Calculated properties

Calculations on Ta₂V₃Fe (R3̄m) with r2SCAN meta-GGA yield a Weiss temperature θ_W of 50 K.
Calculations on Ti₅NbAl₆ (Immm) with r2SCAN meta-GGA yield a Weiss temperature θ_W of -12 K.
Calculations on Ti₆SnBi (Pm3̄) with r2SCAN meta-GGA yield a Weiss temperature θ_W of 230 K.
Calculations on La₂CuO₄ (Cmce) with r2SCAN meta-GGA yield a Weiss temperature θ_W of -229 K.
Calculations on CoMnO₄ (P1̄) with r2SCAN meta-GGA yield a Weiss temperature θ_W of -184 K.
Calculations on TaCoRh (P6₃/mmc) with r2SCAN meta-GGA yield a Weiss temperature θ_W of 98 K.
Calculations on MnOF (Imma) with r2SCAN meta-GGA yield a Weiss temperature θ_W of -429 K.
Calculations on NaEuHgSb (F-43m) with r²SCAN+U yield a Weiss temperature θ_W of -12 K.
With r2SCAN meta-GGA, we obtain for Y₂VGa₆ (P3̄m1) a Weiss temperature θ_W of -268 K.
Calculations on bilayer Ruddlesden–Popper La₃Ni₂O₇ (Cmcm) with r2SCAN meta-GGA yield a Weiss temperature θ_W of 192 K.
With r²SCAN+U, we obtain for EuPdZn (Pnma) a Weiss temperature θ_W of 18 K.
Calculations on Bi₂MnFeO₆ (P1) with r2SCAN meta-GGA yield a Weiss temperature θ_W of -360 K.
Calculations on CaVGe₃ (P6₃/mmc) with r2SCAN meta-GGA (remark: The state that began with all its spins parallel has lost its moments, and lies 1.1 meV per spin above this order in r2SCAN, which is far less than parallel spins do in the model. So its spins don't follow the model, and none of these values can be relied on) yield a Weiss temperature θ_W of -106 K.
Calculations on ScNbFe₂ (Fm3̄m) with r2SCAN meta-GGA yield a Weiss temperature θ_W of 193 K.
Calculations on TiAu (P4/mmm) with r2SCAN meta-GGA yield a Weiss temperature θ_W of 260 K, a spin-wave velocity along the fastest direction of 14 km s⁻¹ and a minimum spin-wave velocity of 11 km s⁻¹.
With r2SCAN meta-GGA, we obtain for Mn₃WO₆ (R3) a Weiss temperature θ_W of -311 K.
Calculations on BaEuMgBi₂ (Cmc2₁) with r²SCAN+U yield a Weiss temperature θ_W of -2.2 K.
Calculations on ZrMoMn (Imma) with r2SCAN meta-GGA yield a Weiss temperature θ_W of -69 K.
With r²SCAN+U, we obtain for BaEuAg₂Se₂F₂ (P4mm) a Weiss temperature θ_W of -2.4 K.
With r2SCAN meta-GGA, we obtain for MnRh₃S₄ (P4̄3m) (remark: With all its spins parallel, the crystal lies 6.3 meV per spin above this order in r2SCAN, which is far less than in the model. So its spins don't follow the model, and none of these values can be relied on) a Weiss temperature θ_W of -89 K.
With r2SCAN meta-GGA, we obtain for ScHfFe₂ (Fm3̄m) (remark: With all its spins parallel, the crystal lies 12 meV per spin above this order in r2SCAN, which is far more than in the model. So its spins don't follow the model, and none of these values can be relied on) a Weiss temperature θ_W of 1260 K.
Calculations on ZrTiSi (P4/nmm) with r2SCAN meta-GGA yield a Weiss temperature θ_W of 213 K.
With r²SCAN+U, we obtain for Eu2BN2I (P21/m) a Weiss temperature θ_W of 17 K.
Calculations on Sc₂Ti₂BiSb (I4mm) with r2SCAN meta-GGA yield a Weiss temperature θ_W of -163 K.